Simulation summary

- BaSr intermetallic in P6_3/mmc, hexagonal: HSEsol density of states within about 0.4 eV of the Fermi level 1.198 states/eV per atom
- IrPtSi in F-43m, Ge substituting for Si, 1 in 8: HSE06 density of states within about 0.4 eV of the Fermi level 0.259 states/eV per atom
- Nb2Ni2GeSi in Pmc2_1, orthorhombic: r2SCAN+rVV10 density of states within about 0.4 eV of the Fermi level 0.587 states/eV per atom
- RhCo8 intermetallic in I4/mmm, tetragonal: PBEsol (remark: doubtful) density of states within about 0.4 eV of the Fermi level 1.232 states/eV per atom
- CaAg4Al6 in P-6m2: vdW-DF-C09 density of states within about 0.4 eV of the Fermi level 0.301 states/eV per atom
- Hf2GaAl3 intermetallic in R-3m, rhombohedral, Zr_Hf, site fraction 1/8: HSE12 density of states within about 0.4 eV of the Fermi level 0.217 states/eV per atom
- Zr3TiSb2As2 in P3m1, trigonal, Sb_Ti×, 32-atom host supercell: r2SCAN+SOC density of states within about 0.4 eV of the Fermi level 0.396 states/eV per atom
- TiTaRuCo intermetallic in Pmmm, orthorhombic, Pd_Co, site fraction 1/8: EV93 density of states within about 0.4 eV of the Fermi level 0.706 states/eV per atom, spin polarisation near the Fermi level 21.78 %, net spin moment of the cell 11.64 μB, largest spin moment on one atom 1.476 μB
- Ti3Al in I4/mmm: rev-vdW-DF2 density of states within about 0.4 eV of the Fermi level 1.103 states/eV per atom
- Sb8Se3 in C2/m, S substituting for Se (3-fold site), 1 in 9: HSE06+D3(BJ) density of states within about 0.4 eV of the Fermi level 0.121 states/eV per atom
- niobium(II) sulfide in P-3m1, trigonal: WC density of states within about 0.4 eV of the Fermi level 0.634 states/eV per atom
- scandium palladium antimonide Sc3Pd12Sb in P4/mmm, tetragonal, Pd_Sc× (site 2 of 2), 32-atom host supercell: r2SCAN density of states within about 0.4 eV of the Fermi level 0.616 states/eV per atom
- tau-MnAl in P4/mmm, Bi substituting for Mn, 1 in 16: r2SCAN+rVV10 density of states within about 0.4 eV of the Fermi level 0.517 states/eV per atom, spin polarisation near the Fermi level -29.89 %, net spin moment of the cell 41.7 μB, largest spin moment on one atom 3.246 μB
- nickel monogermanide in P2_13, cubic: LDA density of states within about 0.4 eV of the Fermi level 0.480 states/eV per atom
- HfZr3CN3 in P4mm, tetragonal, V_Zr× (next to 4 C and 2 N), 32-atom host supercell: rev-vdW-DF2 density of states within about 0.4 eV of the Fermi level 0.230 states/eV per atom
- Ca2Rh4InGa3 intermetallic in P-4m2, tetragonal, V_Ga× (5-fold site), 30-atom host supercell: r2SCAN+SOC density of states within about 0.4 eV of the Fermi level 0.460 states/eV per atom